{"compound": "α-V₂O₅", "system": "native vanadium interstitial, at the allowed chemical potentials that minimize its formation energy", "method": "r2SCAN+rVV10 with HSE06 band edges", "remark": "further charges may be stable", "E_form at the VBM (q = +5) [eV]": -7.52, "E_form at the VBM (q = +4) [eV]": -6.65, "E_form at the VBM (q = +3) [eV]": -5.29}
{"compound": "rhombohedral Ba3 Na1 O6 Ta1", "space_group": "R-3c", "system": "nitrogen-on-oxygen substitution", "method": "r2SCAN with HSE06 band edges", "trap level E_t − E_v (0/-) [eV]": 2.16, "trap depth E_c − E_t (0/-) [eV]": 2.76}